| compound | symmetry | functional | reflectance (λ = 450 nm) [%] | reflectance (λ = 550 nm) [%] | reflectance (λ = 633 nm) [%] | reflectance (λ = 650 nm) [%] |
|---|---|---|---|---|---|---|
| Ti2GaGe | P21/m | r2SCAN | 47 | 47 | 49 | 50 |
| Zn5MgLa6 | Immm, #71 | r2SCAN | 62 | 63 | 59 | 58 |
| PdCu2Al4 | I4/mmm | r2SCAN | 63 | 63 | 59 | 58 |
| Ga3Rh4Ge | P4/mmm, #123 | r2SCAN | 50 | 50 | 50 | 50 |
| PdPtTe4 | P2/m | r²SCAN+rVV10 | 68 | 70 | 71 | 70 |
| MgAg2Au | I-4m2 | r2SCAN | 63 | 83 | 92 | 92 |
| PtTe2Br | C2/m, #12 | r²SCAN+rVV10 | 60 | 51 | 46 | 45 |
| GaPd4Sc5 | P4/mmm, #123 | r2SCAN | 30 | 42 | 55 | 56 |
| PdBaSi3 | I4mm, #107 | r2SCAN | 48 | 45 | 45 | 46 |
| Lu3Ru2Hg | P4/mmm | r2SCAN | 42 | 45 | 48 | 49 |
| InAgBa2 | P4/mmm, #123 | r2SCAN | 57 | 53 | 45 | 45 |
| Pt3PdSi2 | Pmc2_1, #26 | r2SCAN | 49 | 54 | 57 | 57 |
| RhCaSi4 | C2/m, #12 | r2SCAN | 49 | 51 | 54 | 54 |
| Sn3Ni2Sc2 | Cmcm, #63 | r2SCAN | 50 | 48 | 49 | 50 |
| BaMgAl2Si | Imm2 | r2SCAN | 57 | 50 | 51 | 51 |
| Mg3Pd2Ga | Fd-3m | r2SCAN | 63 | 68 | 67 | 66 |
| Zn6La2Ba | P6/mmm, #191 | r2SCAN | 44 | 64 | 61 | 62 |
| YPd4Sn12 | Im-3 | r2SCAN | 64 | 70 | 66 | 66 |
| Al3Ru2La3 | C2/m, #12 | r2SCAN | 51 | 54 | 56 | 55 |
| full-Heusler TiFe2Sb | - | r2SCAN | 53 | 48 | 49 | 50 |
| SrAuGa6 | P4/mmm | r2SCAN | 59 | 56 | 54 | 54 |
| Ni2CaP2 | I4/mmm, #139 | r2SCAN | 42 | 38 | 43 | 42 |
| BaSn2Sb2 | R-3m | r²SCAN+rVV10 | 58 | 58 | 52 | 51 |
| GaMg4Sr | Cmcm, #63 | r2SCAN | 71 | 69 | 64 | 63 |
| CaMgAu5 | I-4m2 | r2SCAN | 55 | 72 | 70 | 70 |
| Y6Ge2PSe3 | C2/m, #12 | r2SCAN | 31 | 32 | 35 | 35 |
| AuCu3-type Pd3Pu | - | r2SCAN | 51 | 48 | 43 | 42 |
| Mo2TiSe2S4 | P3m1, #156 | r²SCAN+rVV10 | 44 | 38 | 33 | 33 |
| CuFe2Ge2 | Pmma, #51 | r2SCAN | 54 | 54 | 51 | 51 |
| NiSrAsH | P4/nmm, #129 | r2SCAN | 25 | 29 | 30 | 30 |
| SnAgScCa | F-43m, #216 | r2SCAN | 45 | 41 | 45 | 46 |
| Pt5Au3 | Cmmm | r2SCAN | 61 | 70 | 71 | 72 |